We ran r2SCAN meta-GGA on AgP3O8 [C2/m, monoclinic] and found that its strongest infrared line wavenumber is 948 cm^-1, its maximum IR mode intensity is 1839 km/mol, its sum of infrared (IR) band intensities is 10552 km/mol and its highest polar longitudinal optical phonon frequency is 1310 cm^-1.

When FeSiP3O11 [R-3c, rhombohedral] (at 300 K) is calculated with r²SCAN+U, the phonon thermal conductivity is 4.0 W m⁻¹ K⁻¹, the lattice thermal conductivity without isotope scattering is 4.0 W m⁻¹ K⁻¹, the phonon thermal conductivity for a grain size of 100 nm is 2.9 W m⁻¹ K⁻¹, the lattice contribution to the thermal diffusivity is 1.9 mm²/s, the volumetric specific heat at constant volume is 2.07 MJ/(m³ K) and the mode-heat-capacity-weighted average anharmonic linewidth as a percentage of frequency is 1.6.